Simulation summary

At the DFT (r2SCAN) level, In2Au2Sn3 (space group I4/mmm) shows a calculated electronic band gap of 0.00 eV.
At the DFT (r2SCAN) level, rhombohedral Ir3Te4 (space group R-3m) ((11-20)-plane biaxial strain: +1.6%, cell clamped out of plane) (remark: doubtful: two programs disagree under PBEsol) shows an E_strain of 4.018 meV/atom.
According to hybrid DFT (HSE06), cubic LiRhSbYb (space group F-43m) (remark: 4f moments left out) has a net spin moment of 0.00 μB per atom.
At the hybrid DFT (HSE06) level, triclinic Ag4Cd2SSeSi2Te6 (space group P1) shows a calculated minimum direct band gap of 1.052 eV.